We ran HSEsol on the (110) surface plane of Ta₄NbMo₅ (P4/mmm) (4.5 Å slab) and found that its WF is 4.7 eV.